Simulation summary

[PET-OMAD-S (machine-learned potential)] silver sodium chloride (AgNa2Cl3) (space group P-3m1): formation energy per atom = -1.36 eV atom⁻¹
[DFT-PBEsol] Ga3PAsSb (space group P3m1), +2% uniaxial strain along [0001]: strain energy E_s = 3.418 meV per atom, axial stress under uniaxial loading (tensile positive) = 2.419 GPa